First-principles data

When an O atom (bonded to 1 In, 1 Ga and 2 Zn; 3.93 Å from the defect) at interstitial H (charge +1; as a hydroxyl; nearest metals Zn at 2.5 Å, Ga at 2.5 Å, Zn at 2.5 Å, In at 2.7 Å and In at 2.7 Å) in amorphous In-Ga-Zn-O (In:Ga:Zn = 2:1:2) is calculated with HSE06 on r2SCAN geometries (remark: such values missed their lab check; a learned potential made the glass; includes a lasting rearrangement of the glass), the quadrupole coupling C_Q of ¹⁷O is 3.25 MHz.
When an O atom (bonded to 3 In and 1 Zn; 3.62 Å from the defect) at an O vacancy holding two H (charge 0; as two H on metals; the missing O was bonded to 4 In; nearest metals In at 1.7 Å, In at 2.4 Å, In at 2.4 Å, In at 2.8 Å and Zn at 3.7 Å) in a-InZnO (In:Zn = 2:1) is calculated with LAK on r2SCAN geometries (remark: such values missed their lab check; a learned potential made the glass; includes a lasting rearrangement of the glass), the quadrupole coupling C_Q of ¹⁷O is -2.13 MHz.
When an O atom (bonded to 2 In and 1 Ga; 2.95 Å from the defect) at an O vacancy holding two H (charge +2; as one H on metal and a hydroxyl; the missing O was bonded to 1 In and 2 Ga; nearest metals Ga at 1.9 Å, In at 2.1 Å, Ga at 2.5 Å, In at 3.1 Å and Ga at 3.5 Å) in amorphous In-Ga-Zn oxide (In:Ga:Zn = 2:3:1) is calculated with HSE06 on r2SCAN geometries (remark: such values missed their lab check; a learned potential made the glass), the quadrupole coupling C_Q of ¹⁷O is 5.57 MHz.
When an O atom (bonded to 1 In and 2 Ga; 3.44 Å from the defect) at interstitial H (charge -1; as H on metal; nearest metals Ga at 1.6 Å, Ga at 1.7 Å, Ga at 2.7 Å, Ga at 3.1 Å and Ga at 3.1 Å) in amorphous In-Ga oxide (In:Ga = 1:5) is calculated with r²SCAN (remark: such values missed their lab check; a learned potential made the glass; usually not the lowest form at this charge), the quadrupole coupling C_Q of ¹⁷O is 6.03 MHz and the field-gradient asymmetry η is 0.32.
We ran r²SCAN on an O atom (bonded to 2 In and 1 Ga; 2.94 Å from the defect) at an O vacancy holding one H (charge -1; as H on metal; the missing O was bonded to 2 In and 1 Ga; nearest metals Ga at 1.6 Å, In at 2.4 Å, In at 2.5 Å, Ga at 3.2 Å and Ga at 3.4 Å) in amorphous In-Ga oxide (In:Ga = 1:2) (remark: such values missed their lab check; a learned potential made the glass; metals trap two of the electrons, and in HSE06 such forms are almost never as stable as charge +1; includes a lasting rearrangement of the glass) and found that its quadrupole coupling C_Q of ¹⁷O is 5.09 MHz and its field-gradient asymmetry η is 0.49.
When an O atom (bonded to 1 In and 3 Zn; 3.89 Å from the defect) at interstitial H (charge +1; as a hydroxyl; nearest metals Zn at 2.2 Å, Zn at 2.3 Å, Zn at 2.4 Å, Zn at 2.5 Å and Zn at 2.6 Å) in a-InZnO (In:Zn = 1:5) is calculated with r²SCAN (remark: such values missed their lab check; a learned potential made the glass), the quadrupole coupling C_Q of ¹⁷O is 2.36 MHz and the field-gradient asymmetry η is 0.83.
When an O atom (bonded to 1 In, 2 Ga and 1 Zn; 3.99 Å from the defect) at interstitial H (charge +1; as a hydroxyl; nearest metals In at 2.4 Å, In at 2.4 Å, Ga at 2.4 Å, Zn at 2.6 Å and Zn at 3.2 Å) in amorphous In-Ga-Zn-O (In:Ga:Zn = 3:1:2) is calculated with HSE06 on r2SCAN geometries (remark: such values missed their lab check; a learned potential made the glass), the quadrupole coupling C_Q of ¹⁷O is -2.98 MHz.
When an O atom (bonded to 4 In; 2.97 Å from the defect) at interstitial H (charge -1; as a hydroxyl; nearest metals In at 2.6 Å, In at 2.7 Å, In at 2.7 Å, In at 3.0 Å and In at 3.1 Å) in a-InZnO (In:Zn = 5:1) is calculated with r²SCAN (remark: such values missed their lab check; a learned potential made the glass; it may ionize in a larger cell; metals trap two of the electrons, and in HSE06 such forms are almost never as stable as charge +1; includes a lasting rearrangement of the glass), the quadrupole coupling C_Q of ¹⁷O is -2.00 MHz and the field-gradient asymmetry η is 0.82.
When an O atom (bonded to 3 Ga and 1 Zn; 2.76 Å from the defect) at interstitial H (charge +1; as a hydroxyl; nearest metals Ga at 2.4 Å, Ga at 2.5 Å, Zn at 2.5 Å, Ga at 2.6 Å and Ga at 3.4 Å) in a-GaZnO (Ga:Zn = 2:1) is calculated with r²SCAN (remark: such values missed their lab check; a learned potential made the glass; includes a lasting rearrangement of the glass), the quadrupole coupling C_Q of ¹⁷O is -1.96 MHz and the field-gradient asymmetry η is 0.27.
We ran r2SCAN with semicore states on an O atom (bonded to 2 Ga and 2 Zn at 1.93 to 2.15 Å) in amorphous In-Ga-Zn-O (In:Ga:Zn = 1:2:1) (quenched sample no. 7, free of defects) (remark: such values missed their lab check; a learned potential made the glass) and found that its quadrupole coupling C_Q of ¹⁷O is -4.21 MHz.
We ran LAK on r2SCAN geometries on an O atom (neighbours Zn at 1.97 Å (which has 4 O), Zn at 2.11 Å (4 O), In at 2.18 Å (5 O), In at 2.26 Å (6 O); 2.54 Å from the defect) at interstitial H (charge -1; as H on metal; nearest metals Zn at 1.6 Å, In at 1.9 Å, Zn at 2.4 Å, Zn at 3.1 Å and Zn at 3.4 Å) in a-InZnO (In:Zn = 1:3) (remark: such values missed their lab check; a learned potential made the glass; usually not the lowest form at this charge; the sign means little, as η is near 1) and found that its quadrupole coupling C_Q of ¹⁷O is 1.69 MHz and its field-gradient asymmetry η is 0.95.
When an O atom (bonded to 2 In, 1 Ga and 1 Zn; to 1 In, 1 Ga and 1 Zn without the defect; 3.95 Å from the defect) at an O vacancy (charge +2; the missing O was bonded to 2 In and 1 Ga; nearest metals Ga at 2.3 Å, In at 2.5 Å, Zn at 2.6 Å, In at 2.9 Å and Zn at 3.2 Å) in InGaZnO4 (amorphous, quench rate = 3 K/ps) is calculated with LAK on r2SCAN geometries (remark: such values missed their lab check; a learned potential made the glass; includes a lasting rearrangement of the glass), the quadrupole coupling C_Q of ¹⁷O is -2.08 MHz.